Computed values

When tetragonal ZrTiPt2Si2 (P-4m2, no. 115) (ε_biax = -4.5% in the (001) plane, all other strains zero) is calculated with HSE06, the computed VBM–CBM gap is 1.7 eV. We ran HSE06+D3(BJ) on rhombohedral Al4TeSeS2 (R3m, no. 160) and found that its computed minimum direct band gap is 2.052 eV, its orientationally averaged effective hole mass (harmonic average) is 0.298 mₑ, its shear modulus (VRH average) is 22.31 GPa, its Young's modulus (Voigt–Reuss–Hill average) is 55.74 GPa, its elastic constant C11 is 106.5 GPa and its elastic constant C12 is 27.96 GPa.